Computed values

2H-MoS$_2$ (P63/mmc) substitutionally doped with phosphorus to 3.7×10²⁰ cm⁻³ (1% of the sulfur sites), layered bulk, neutral dopants in a periodic supercell, undoped r2SCAN+rVV10 lattice parameters, without SOC / r²SCAN on r²SCAN+rVV10 geometries (remark: not checked against measurements) / energy of the conduction valley at K relative to the band edge (undoped host) 0.064 eV / change on doping in the energy of the conduction valley at K relative to the band edge -0.002 eV
iridium [Fm$\bar{3}$m, #225], substitutional W solute on the Ir site at a coherent (111) twin boundary / DFT (r2SCAN) (remark: this method missed its lab check; the reference site may not be converged) / change in the fault energy per 1% of sites (estimated for a dilute random solution) -9.6 mJ/m²
monoclinic HfO$_2$($\bar{1}$11) with hydroxyl coverages of 2.3 OH/nm² (terminal) and 2.3 OH/nm² (bridging), reaction O-MoCl4* + H2O → O-MoCl3(OH)* + HCl (co-reactant's ligand exchange; following O-H* + MoCl5 → O-MoCl4* + HCl; the grafted Mo is bonded to two O of the surface), periodic surface cell, 1.31 nm² / ωB97M-V//r²SCAN+rVV10 (remark: not checked against measurements) / adsorption energy before reaction (negative if bound) -1.32 eV / reaction energy (from the separated reactants to the separated products) 0.41 eV / reaction energy (from the separated reactants to the separated products, at the best site found) -0.13 eV / reaction energy (from the separated reactants to the adsorbed products, before desorption) 0.13 eV / desorption energy of the gaseous product 0.28 eV
4H-carborundum, magnesium dopant on a silicon site (MgSi), most stable configuration of each charge state / hybrid DFT (HSE06) (remark: not checked against measurements) / relaxation volume (charge 0) 7.5 Å³ / slope of the formation energy with tensile biaxial strain in the (001) plane (charge 0) -149 meV/% / slope of the formation energy with tensile strain under uniaxial stress along [100] (charge 0) -59 meV/%
H/Ge(100), coverage 9.4 H nm⁻², adsorbed on the clean p(2×2) buckled-dimer reconstruction, 1.28 nm^2 surface supercell / r²SCAN+rVV10 (remark: a rebuilt layer, which a real surface needn't reach) / mean Bader charge (added H bonded to 1 Ge) -0.31 e / mean H-Ge bond length (added H bonded to 1 Ge) 1.536 Å
the reaction CH3CH(CH)CH3* → CH3CH(C)CH3* + H* on Al/Co-terminated CoAl(110) / RPBE//rev-vdW-DF2 / activation barrier from the adsorbed reactant 0.02 eV
amorphous Si3N4 with 4.3 NH2 and 4.3 NH per nm², reaction N-H* + MoCp2H2 → N-MoH2(C5H5)* + CpH (MoCp2H2 = bis(cyclopentadienyl)dihydridomolybdenum), 1.16 nm² cell, gas at 10 Pa / transition-state theory on rev-vdW-DF2//r²SCAN+rVV10 (remark: not checked against measurements; its edge-sharing tetrahedra may be unusually reactive; one patch of a glass that a learned potential made; the slab has a lower form) / Arrhenius activation energy of desorption of the gaseous product (250 °C) 1.01 eV / log10 of the rate constant of desorption of the gaseous product in s⁻¹ (250 °C) 9.1
(001)-oriented silicon with an otherwise bare 2×1 surface and rebonded SB step edges, reaction H* + H* → H2(g) (recombinative desorption) at the two atoms of the upper terrace's last dimer (Si-H and Si-H), periodic surface cell, 4.73 nm² / rev-vdW-DF2//r²SCAN+rVV10 (remark: not checked against measurements; other bonds change too; the steps were kept buckled, though a level form with spins is lower in some methods) / reaction energy (to the separated products) 1.73 eV / desorption energy of the gaseous product 0.06 eV
the gas-phase ion-pair formation e⁻ + OsF6 → OsF5⁺ + F⁻ + e⁻ / PBE0-D3(BJ)//ωB97X-D3(BJ) (remark: not checked against measurements) / thermochemical threshold energy at 0 K 11.25 eV
SiGe [F$\bar{4}$3m, #216], recoil event initiated on the germanium sublattice, primary knock-on atom with 4 bonds to Si, given 17.2 eV of kinetic energy along [0.32 -0.48 1], 26° from head-on with a bonded neighbor, aimed 1.1 Å wide of the Si atom 2.2 Å ahead, one 144-atom simulation at 0 K / RPBE on r²SCAN geometries (remark: not checked against measurements) / potential energy over the perfect crystal's (at the trajectory's highest frame) 13.14 eV
interstitial C defect in the near-interface region of a SiO$_2$/4H-SiC(1$\bar{1}$00) stack, 0.9 Å into the 4H-SiC from interface 1, bonded to 3 C at charge +2, bonded to 3 C + 1 Si at charge -4 / DFT (r2SCAN) (remark: one site in one model; shallow levels aren't counted; includes a wider rearrangement of the stack; the defect moves or rebonds away from this site) / stable charge with the Fermi level at the VBM of 4H-SiC 2 e / stable charge with the Fermi level at the CBM of 4H-SiC -3 e
EtCOOH adsorbed on fluorinated α-Al2O3(0001), with 15.3 bridging F per nm², molecular adsorption, coverage 0.73 nm⁻² / r²SCAN+rVV10 / net Bader charge on the adsorbate 0.02 e / vacuum level shift on adsorption -0.09 eV
(101) surface of α-cristobalite SiO$_2$ with 4.9 Q³ silanols/nm², band of the skeletal bend at C bonded to Mo and O (mixed with the skeletal bend at Mo bonded to five C and O; antisymmetric Mo-C stretch of C bonded to Mo and O; the 4th highest in wavenumber of 4 such; 5 modes per cell) at the reacting site after the step Mo(CO)6 → Mo(CO)5* + CO, supercell cross-section 1.6 nm² / DFT (PBEsol) (remark: such values missed their lab check in r2SCAN+rVV10; the product may have lower forms; less sure, as it couples to atoms that were held) / harmonic wavenumber (intensity-weighted mean) 379 cm-1
F_i in a-In-Ga-O (In:Ga = 1:2), fluoride site at q = -1, F–In bond lengths 2.11 and 2.13 Å, Fermi level at the CBM, referenced to ½F$_2$ / DD-PBE0 (remark: a learned potential made the glass; not checked against measurements; one site in one model; includes a lasting rearrangement of the glass) / formation energy (charge -1) -3.60 eV
dissociation of adsorbed MoO$_2$Cl$_2$ into adsorbed MoOCl$_2$ and O on Mo/Si-terminated tetragonal MoSi$_2$(110) / rev-vdW-DF2 (remark: this method missed its lab check; it probably has a faster way to split) / activation barrier from the adsorbed reactant 0.36 eV / energy of the transition state relative to the gas-phase reactant -3.35 eV
a-InGaZnO$_4$ model prepared by cooling at 270 K/ps, O atom (neighbours Ga at 1.87 Å (which has 5 O), In at 2.05 Å (5 O), In at 2.14 Å (6 O); 1.94 Å from the defect) at an O vacancy (charge +2; the missing O was bonded to 3 In; nearest metals In at 2.3 Å, In at 2.5 Å, In at 2.7 Å, In at 3.2 Å and Ga at 3.5 Å) / LAK ΔSCF on r²SCAN geometries (remark: not checked against measurements; a learned potential made the glass; without the cell's charged background, about 0.2 eV higher per unit of positive charge) / core-level O 1s binding-energy shift (relative to its element's mean in the defect-free film) -0.63 eV